Si(100)-(2×1):F with one F per dimer atom, etch step (*Si)2(*SiF)CF + HF(g) → (*Si)2CHF + *SiF2 (HF breaking the C-Si dimer bond; C in place of the reacting Si atom), 1.18 nm² cell; r²SCAN+rVV10 (remark: not checked against measurements); reactant adsorption energy (negative if bound) -0.30 eV; E(product) − E(separated reactants) -2.48 eV
amorphous SiO2 with 4.1 F per nm², etch step (*O)SiF3 + CF2(g) → SiF3-CF2-*O (CF2 inserting into the Si-O back bond; once the site has reacted with 1 HF), at a site with one Si that starts bonded to F at 1.56, F at 1.57, F at 1.57 and O at 1.61 Å, whose 1.61 Å bond breaks, 1.45 nm² cell; HSE06-D3(BJ)//r²SCAN+rVV10 with a ωB97M-V cluster correction (remark: not checked against measurements; one patch of a glass that a learned potential made; one site of one small amorphous model; the surface is metastable, as it has a lower form); reactant adsorption energy (negative if bound) -0.18 eV; E(product) − E(separated reactants) -0.74 eV